According to hybrid DFT (HSE06), the Sc_Mg–Li_Mg complex in rock-salt magnesium monoxide has a magnetic moment (q = +1) of 1 μB and a magnetic moment (q = 0) of 0 μB. According to DFT (r2SCAN), the (101) face of As4 Si1 Sn1 Zn2 (space group I4̄) (top layer a half layer of Zn, then As, from the bulk band edges) has an ionization potential (IP) of 5.02 eV. At the DFT (r2SCAN) level, the (101) surface of BaNiCuAs2 (space group I-4m2) (ending in As over Cu) shows a work function φ of 4.28 eV. At the r2SCAN with HSE06 band edges level, a Mg_Be center in Be2 N3 P1 (space group Cmc2₁) (in the growth that favours it most) (remark: further charges may be stable) shows an E_form (EF at midgap) of 1.19 eV.